DFT results

Compound, Symmetry, System, Method, Remark, Result
GaSrSiH, "P3m1, #156", "(112̄0) surface, 8.4 Å thin film", r2SCAN, -, CBM depth below vacuum 3.30 eV
Ge₇Si, "Cmm2, #35", "neutral O interstitial (Oᵢ), 32-site supercell, μ_Ge at the Ge-rich limit", SevenNet-l3i5 (machine-learned potential), -, ΔE_f -1.73 eV
hafnium titanate (HfTiO₄), "P2₁/m, #11", "(010) surface, 5.5 Å thin film", SCAN, doubtful: the cell's symmetry or starting geometry may have kept it from a lower structure, theoretical E_g^dir 4.002 eV
tetragonal strontium carbide, "I4/mmm, #139", "(110) surface, 8.7 Å thin film", r2SCAN, -, ionization energy 4.81 eV
Co3Ni3Sn4Te3S, Cm, -, PBEsol, -, mass density 8.243 g/cm3; average nearest-neighbor distance 2.409 angstrom; a-axis length 10.61 angstrom; lattice parameter b 5.337 angstrom; lattice parameter c 9.262 angstrom; interaxial angle β in the conventional cell 107.3 degrees
AgLiCs₂Cl₄, "P4mm, #99", -, PBE, -, orientationally averaged effective hole mass (harmonic average) 1.768 m₀; ω_max(Γ) of the simulation cell 355.4 cm-1
CrCoS₂Br₂, "Pmm2, #25", -, LDA, doubtful: it includes the strain energy of another functional's geometry, formation energy -0.76 eV/atom
rock-salt titanium nitride, "Fm3̄m, #225", "neutral missing Ti atom (v_Ti), 32-site supercell, μ_Ti at the Ti-rich limit", PBEsol, -, ΔE_f 3.95 eV
ZnCdSSe, "Pmc2₁, #26", "(010) surface, 7.0 Å thin film", LDA, -, ionization energy 6.06 eV
TiRh, R-3m, "(11-20) surface, 5.9 Å film", PBE, -, D(E) averaged from about 0.2 eV below to about 0.2 eV above E_F 1.020 states/eV per atom
AlIn₂As₂Sb, "Imm2, #44", "(010) surface, 4.3 Å thin film", PBEsol, -, CBM depth below vacuum 3.80 eV
SnTiHf₂S₈, -, sheet, vdW-DF-C09, -, electron band mass 0.35 m₀